DFT results

monoclinic Li6Zr2O7 [C2/c, monoclinic]; DFT-r2SCAN; magnetization M: 0.00 μB per atom
orthorhombic V4Mn3Os [Pmmm, orthorhombic]; DFT-r2SCAN; ρ: 8.60 g/cm³; energy relative to competing phases: 8 meV atom⁻¹; E_coh: 4.83 eV per atom; DOS(EF): 0.48 per eV per atom
Hf2CoCuSn2 [P3m1], (10-12) surface, no spin; DFT-r2SCAN; surface energy: 1.72 J/m²
cubic NaBaAlH6 [F-43m, cubic]; DFT-r2SCAN; ρ: 2.83 g/cm³; energy relative to competing phases: 4 meV atom⁻¹; E_coh: 2.71 eV per atom